Calculations on F_O-Sr_Hf in HfO2 (hafnium(IV) oxide) in Pca21, orthorhombic (charge 0, spin 1/2, on the O site with 3 Hf at a mean 2.10 Å, about C1 symmetry, nucleus: Hf with 7 O at 2.03 to 2.27 Å, 3.99 Å from the atom with the most spin) with DD-PBE0 on HSE06 geometries (remark: this charge is never the stable one; the electron may be partly the host's own; the isotropic part lacks core polarization) yield an isotropic hyperfine coupling constant of ¹⁷⁷Hf of 18.0 MHz and a ¹⁷⁷Hf anisotropic hyperfine parameter b (A∥ = a + 2b) of 4.93 MHz.